[HSE06 hybrid DFT] MoTa3Si2C6 in P3m1, neutral V_{Ta} (site 1 of 3), 48-atom cell, from the pure elements (remark: doubtful: it includes the strain energy of another functional's geometry): formation energy E_f = 4.7 eV
[N12] Al3Ga2Zr, (001)-cut slab, about 12 Å thick (on the ordered crystal's own axes), with In for the outermost Al: work function φ = 3.7 eV
[BEEF-vdW] pyrochlore Ir2Gd2O7, neutral O_{i}, 44-atom cell: D(E) averaged from about 0.4 eV below to about 0.4 eV above E_F = 0.418 states/eV per atom, near-E_F spin polarization = 1.81 %, total spin magnetic moment of the cell = 56.08 μB, maximum local spin moment = 6.754 μB
[MGGAC] (100)-oriented Rh3Zr3Hf2 surface in Immm, 8.5 Å film: computed electronic band gap = 0.0 eV
[PET-OMAD-S (machine-learned potential)] CuPdSrGe2 in I-4m2: lowest optical phonon frequency at Γ (imaginary shown as negative) = 53.77 cm⁻¹
[r2SCAN meta-GGA] TiAu2 in I4/mmm: net magnetization = 0.2 μB per atom
[DFT-LDA] Sn2GeTe4 in P-1, Sb_{Sn}, 1 in 10: D(E) averaged from about 0.4 eV below to about 0.4 eV above E_F = 0.402 states/eV per atom
[r²SCAN+D4] γ-InSe in R3m, sheet, 1 layer: cleaving energy = 0.2 J/m^2
[DFT (PBEsol)] (010)-oriented ordered InCl0.6I0.4 surface in C2/m, 9.5 Å film: electron affinity (EA) = 3.4 eV
[DFT (PBEsol)] NpCo2 in Fd-3m, La substituting for Np, 12.5% La: near-E_F spin polarization = 49.02 %
[r2SCAN meta-GGA] L12 Pt3Ag in Pm-3m, Pb substituting for Ag, 1 in 8: lattice constant a = 3.987 Å, mean dopant-site bond length (CN = 12) = 2.852 Å, change in average atomic volume = 1.210 %
[r2SCAN meta-GGA] (100)-oriented AuCaSr2 surface in Pnma, 11.9 Å film: mean nearest-neighbor separation = 3.059 Å, film thickness (nucleus to nucleus) = 10.86 Å, shortest nearest-neighbor distance = 2.843 Å